WGeSi [I4mm] | MACE-MPA-0 (machine-learned potential) (remark: without LO-TO splitting) | highest Γ-point phonon frequency 302 cm-1
tetragonal AlGaSe5 [No. 82], P = 0.5 GPa | DFT-PBEsol (remark: without LO-TO splitting) | highest Γ-point phonon frequency 371 cm-1